Computed values

C4H10 (space group P21/c), -3.6% biaxial strain in the (001) plane
functional: r2SCAN+D3(BJ)
remark: doubtful
mh* (harmonic average over directions): 2.918 m0